[HSE06] Cl4CsK3 in Pm-3m (remark: doubtful: it includes the strain energy of another functional's geometry): alloy formation enthalpy from the Fm-3m parent compounds KCl and CsCl = 35.03 meV atom⁻¹